Calculated properties

With DFT (LDA), we obtain for a sheet of Sn2SSe (Amm2, #38) (N = 2 layers) (remark: doubtful) an electron affinity of 3.80 eV.

Calculations on α-gallium oxide with DFT-PBE (remark: doubtful: it includes the strain energy of another functional's geometry) yield an E_form of -1.77 eV atom⁻¹. As measured, Ga2O3 (C2/m) has a formation enthalpy of -1090 kJ/mol, or -2.25 eV/atom.

With MACE-MPA-0 (machine-learned potential), we obtain for a Cu3Au-type MnPt3(111) slab (6.7 Å slab) an E_surf of 1.64 J/m2.

With DFT-PBEsol, we obtain for RuRh2CoAl4 (P4mm, #99) a K0 of 209 GPa.

With DFT-PBE, we obtain for a SnGe2SeTe2(010) slab (Cm, #8) (6.3 Å slab) an E_vac − E_VBM of 4.83 eV.

With PW91, we obtain for a NaSrAs(10-10) slab (P-62m, #189) (13.5 Å slab) a calculated band-gap energy of 0.49 eV.

With PW91, we obtain for a cesium tellurium iodide(111) slab (Fm-3m, #225) (20.1 Å slab) (remark: doubtful: it includes the strain energy of another functional's geometry) an E_surf of 0.03 J/m2.

With revTPSS, we obtain for CrMoN2 (P-3m1, #164) (remark: doubtful) a density of states N(E) averaged over approximately EF ± 0.4 eV of 0.667 states/eV per atom.

Calculations on a Ni(Co) center in lanthanum cobaltite (R-3c, #167) (substituted fraction x = 1/8) with HSEsol yield a M_tot per cell of 3 Bohr magnetons and a maximum atom-resolved spin moment of 1.659 Bohr magnetons.

With DFT-PBE, we obtain for a neutral Vac(S) center in Tl3NbS2Se2 (Fmm2, #42) (32-atom host supercell, chemical potentials taken from the elemental phases) a formation energy of 3.65 eV.

With DFT-r2SCAN, we obtain for a CuPt-ordered In2AsSb(11-20) slab (R3m, #160) (8.9 Å slab) an electron affinity of 3.95 eV.

Calculations on a CuTe2I(100) slab (P21/c, #14) (7.9 Å slab) with DFT-PBEsol yield an E_vac − EF of 4.77 eV.